Calculated properties

| formula | space group | system | method | remark | result |
|---|---|---|---|---|---|
| InGaZnO4 with an amorphous structure | - | H atom (neighbours Ga at 1.63 Å (which has 3 O), In at 2.13 Å (5 O); nearest O at 2.70 and 2.80 Å) at an O vacancy holding one H (charge +1; as H on metal; the missing O was bonded to 2 In, 1 Ga and 1 Zn; nearest metals Ga at 1.7 Å, In at 2.4 Å, Zn at 2.6 Å, In at 2.8 Å and Zn at 3.2 Å) | LAK on r2SCAN geometries | such values missed their lab check, which had only other elements; a learned potential made the glass | quadrupole coupling C_Q of ²H 0.074 MHz; field-gradient asymmetry η 0.11 |
| isolated neutral Cs–Pb atom pair | - | lowest-energy state found, separate α and β spatial orbitals | scalar-relativistic r2SCAN | - | net number of unpaired spins (1.6 Å apart) 1; net number of unpaired spins (1.8 Å apart) 1; net number of unpaired spins (2 Å apart) 1; net number of unpaired spins (2.2 Å apart) 1; net number of unpaired spins (2.4 Å apart) 1; net number of unpaired spins (2.6 Å apart) 3 |
| a-HfO2 with an OH site density of 6.7 sites/nm² | - | reaction Hf(NMe2)4 → HfC8H24N4(H)* (in which the surface's O-H bond parts, with what it took from the surface in brackets; Hf(NMe2)4 = tetrakis(dimethylamido)hafnium) at a full inhibitor layer of butylamine (bound by BuNH2 + OH* → C4H10N* + H2O; 4.2 per nm²), 1.19 nm² supercell | HSE06-D3(BJ)//r2SCAN+rVV10 | not checked against measurements; a product has no bond to the surface, and might desorb; one patch of a glass that a learned potential made | reaction energy (from the separated reactants to the adsorbed products) 0.25 eV |
| the reaction cyclo[C(CHCH2)CHCHCHCHCH]* + O* → cyclo[C(CHCH)CHCHCHCHCH]* + OH* on Ru(0001) | - | - | harmonic transition-state theory on optB88-vdW//rev-vdW-DF2 | the same calculation in rev-vdW-DF2 missed its lab check on barriers | log10 of the forward rate constant in s⁻¹ (200 °C, per site at unit coverages) -2.3; log10 of the forward rate constant in s⁻¹ (300 °C, per site at unit coverages) 0.4; log10 of the forward rate constant in s⁻¹ (400 °C, per site at unit coverages) 2.3; log10 of the backward rate constant in s⁻¹ (300 °C, per site at unit coverages) 4.5 |
| (101) surface of α-cristobalite SiO2 with a single-silanol density of 4.9 nm⁻² | - | Cl atom (in Cl3H2HfO3Si; bonded to Si; one of 3 alike) of the adsorbed product of the step Hf-O-H* + SiCl4 → Hf-O-SiCl3* + HCl (earlier: HfCl4 binds at O-H and loses Cl as HCl, then H2O replaces the grafted group's Cl with OH, releasing HCl (three times)), surface coverage 0.61 nm⁻² | r2SCAN ΔSCF on r2SCAN+rVV10 geometries | not checked against measurements; the product may have lower forms | core-level Cl 2p3/2 binding-energy shift (relative to Cl bonded to Si in gaseous SiCl4) -1.04 eV; initial-state part of the Cl 2p3/2 shift (relative to Cl bonded to Si in gaseous SiCl4) -0.34 eV; final-state (screening) part of the Cl 2p3/2 shift (relative to Cl bonded to Si in gaseous SiCl4) -0.70 eV |
| Si(100)-(2×1) surface with every surface dimer terminated by one Br per atom | - | etch step (*Si)2SiBr2 → the surface without it + SiBr2(g) (SiBr2 leaving; once the site has reacted with 1 HBr), 1.18 nm² surface cell | rev-vdW-DF2//r2SCAN+rVV10 | not checked against measurements; includes the strain of a crowded layer | reaction energy (to the adsorbed products, before desorption) 1.33 eV |
| SiH2CH3_ads → SiHCH3_ads + H_ads on silicon-terminated NiSi2(111) | - | - | optB88-vdW//rev-vdW-DF2 | the same calculation in rev-vdW-DF2 missed its lab check | activation barrier from the adsorbed reactant 0.86 eV |
| In-Ga-Zn oxide (amorphous, 1:3:2 metal atomic ratio) | - | Zn atom (bonded to 5 O; to 6 O without the defect; 3.64 Å from the defect) at interstitial H (charge -1; as a hydroxyl; nearest metals Zn at 2.3 Å, Ga at 2.4 Å, Ga at 2.4 Å, In at 2.8 Å and In at 3.2 Å) | LAK on r2SCAN geometries | such values missed their lab check; a learned potential made the glass; metals trap two of the electrons, and in HSE06 such forms are almost never as stable as charge +1; includes a lasting rearrangement of the glass | quadrupole coupling C_Q of ⁶⁷Zn 21.8 MHz |
| polar orthorhombic Hf0.5Zr0.5O2 with C substituting for 6.25% of the cations | - | stress-free, one Hf15Zr15C2O64 SQS, homogeneous ferroelectric reversal along the tetragonal-mediated path | r²SCAN | not checked against measurements; the tetragonal structure is distorted | switching barrier 120.6 meV per formula unit; energy of the reversed state relative to the start, with the dopants left in place -3.0 meV per formula unit; spontaneous polarization (half the charge switched along c) 48.8 μC/cm² |
| Ag | Fm-3m | free-standing 1.42 nm thick (111) film, 6 atomic layers, 300 K, current along [1-21] | PBEsol + non-self-consistent spin-orbit coupling on rescaled r2SCAN geometries | not checked against measurements | ballistic conductance per width (Fermi level shifted by -0.2 eV) 15.5 G₀/nm; ballistic conductance per width (Fermi level shifted by -0.1 eV) 15.4 G₀/nm; ballistic conductance per width (Fermi level shifted by +0.1 eV) 15.9 G₀/nm; ballistic conductance per width (Fermi level shifted by +0.2 eV) 16.3 G₀/nm |
| bare W(110) | - | reaction [C4H10O3P]* + Mo(CO)6 → [C4H10O3P]Mo(CO)5* + CO at a full inhibitor layer of butylphosphonic acid (bound by BuPO3H2 → PC4H10O3* + ½ H2; 5.4 per nm²), less one molecule per cell,, 1.48 nm² cell, gas at 10 Pa | transition-state theory on r2SCAN+rVV10 | not checked against measurements; a higher saddle may lie on the way; from a constrained structure, not a true saddle; the reference layer relaxed to a lower form; the separated products may be too high; with estimated vibrations | log10 of the net rate per site in s⁻¹, ignoring competing reactions (150 °C) -19.2; log10 of the net rate per site in s⁻¹, ignoring competing reactions (250 °C) -16.0; log10 of the net rate per site in s⁻¹, ignoring competing reactions (350 °C) -13.8 |
| one W atom on suspended single-layer 1H-MoTe2 containing one Mo vacancy | - | where the adatom comes to rest | r2SCAN+rVV10 | - | Bader charge of W 0.61 e; Hirshfeld moment of W 2.38 μB; net spin moment 2 μB; shortest W-Te distance 2.54 Å |
| beta-N4Si3 | - | Ge dopant on a Si site paired with H in an interstitial position (Ge_{Si}–H_{i}), charge -1, atom: N with 2 Si at 1.70 Å and 1 Ge at 2.03 Å, 1.8 Å from the defect | r²SCAN | - | Bader charge of N (ground state) -2.15 e; change in the Bader charge of N (from the perfect crystal) 0.18 e |
| N2 on unpassivated, bare Co(0001) | - | undissociated, 1.19 molecules/nm² | vdW-DF2 | - | shortest bond from adsorbate N to surface Co 1.89 Å |
| gaseous MoOF2 | - | - | ωB97M-V//ωB97X-D3(BJ) | - | ground-state spin multiplicity 3 |
| amorphous Ga-Zn oxide (Ga:Zn = 1:1) | - | Ga atom (bonded to 4 O; 3.19 Å from the defect) at an O vacancy holding one H (charge +1; as H on metal; the missing O was bonded to 2 Ga and 2 Zn; nearest metals Zn at 1.6 Å, Zn at 1.9 Å, Ga at 3.1 Å, Zn at 3.1 Å and Ga at 3.2 Å) | LAK on r2SCAN geometries | such values missed their lab check; a learned potential made the glass; includes a lasting rearrangement of the glass | quadrupole coupling C_Q of ⁷¹Ga 20.4 MHz |